DFT results

At the DFT-PBE level, a sheet of GaS (+3.6% biaxial strain in its plane) (remark: without LO-TO splitting) shows a highest Γ-point phonon frequency of 332 cm^-1.

At the PET-OMat-S (machine-learned potential) level, MgZn5P4 in P-42m shows a formation enthalpy of -0.10 eV atom⁻¹.

According to PBE+rVV10L, L12 NiPt3 in Pm-3m (-3.6% biaxial strain in the (110) plane, other dimensions held) has a total magnetic moment per atom of 0.00 μB per atom.

At the PET-MAD-S 1.6 (machine-learned potential) level, trigonal WMoAl10 in P312, No. 149 shows a volume per atom of 15.1 Å³/atom.

According to PW91, an ultrathin sheet of CdPb5O6 (+1% uniaxial strain in its plane, at right angles to a shortest lattice vector, other dimensions held) has an ionisation energy of 4.59 eV.

At the DFT-PBE level, orthorhombic PdNi2 in Immm, No. 71 (+0.75% uniaxial strain along [001]) shows a total magnetic moment per atom of 0.60 μB per atom.

According to DFT-PBE, BaSc2HfO6 in R32 (remark: doubtful) has a directional harmonic mean hole mass ⟨1/m_h*⟩⁻¹ of 0.971 m_0.

According to PBE+D3(BJ), tetragonal Rb3HI2 in P4/mmm, No. 123 (remark: without LO-TO splitting) has a highest Γ-point phonon frequency of 580 cm^-1.

According to DFT-PBEsol, hexagonal Cu3Si in P-6m2, No. 187 (remark: doubtful) has an average electron speed at the Fermi level of 7.706 10⁵ m/s.

At the PBE+D3(BJ) level, 1T-TiSe2 (+0.75% biaxial strain in the (0001) plane) shows a (0001) out-of-plane strain of -0.381 %.

According to PW91, monoclinic NiP2 (+1.6% biaxial strain in the (100) plane) has a strain energy per atom of 8.552 meV atom⁻¹ and a mean biaxial stress (tension positive) of 5.680 GPa.

In the lab, TiN (Fm-3m) shows a bulk modulus of 288 GPa (rock salt (B1)). At the WC level, rock-salt TiN in Fm-3m shows a bulk elastic modulus of 301 GPa.